Compound; Functional; Remark; Result
SiIOCH(CH2N(CH3)2)(CH3) on NiSi(111) with mixed Ni–Si termination; rev-vdW-DF2; -; "O-Si bond length within the adsorbate 1.69 Å; Si-I bond length within the adsorbate 2.62 Å"
SiHOC(CH3)(CHC(CH3)(O)) on the (211) surface of rhodium; rev-vdW-DF2; "a bond is so stretched that an adsorbate may be little more than its pieces; some starts fell apart, so it may be short-lived"; O-Si bond length within the adsorbate 1.70 Å
SiH3OCH3/TaSi2(10-12) (Si-terminated); rev-vdW-DF2; -; "O-Si bond length within the adsorbate 1.82 Å; longest Si-H bond length within the adsorbate 1.89 Å"
SiIOC(CH3)(CHC(CH3)(O)) adsorbate on the Si-terminated PtSi(011) slab (bulk lattice constants b < a < c); rev-vdW-DF2; -; "O-Si bond length within the adsorbate 1.67 Å; Si-I bond length within the adsorbate 2.47 Å"
SiIOC(CH3)(CHC(CH3)(O)) adsorbed on Ru/Si-terminated CsCl-type RuSi(110); rev-vdW-DF2; -; "O-Si bond length within the adsorbate 1.76 Å; Si-I bond length within the adsorbate 2.51 Å"
SiHOC(CH3)(CHC(CH3)(O)) on the (10-15) surface of ruthenium; rev-vdW-DF2; "a bond is so stretched that an adsorbate may be little more than its pieces; some starts fell apart, so it may be short-lived"; O-Si bond length within the adsorbate 1.75 Å
SiH2OC(CH3)(CHC(CH3)(O)) on the (110) surface of molybdenum; rev-vdW-DF2; -; "O-Si bond length within the adsorbate 1.89 Å; longest Si-H bond length within the adsorbate 1.67 Å"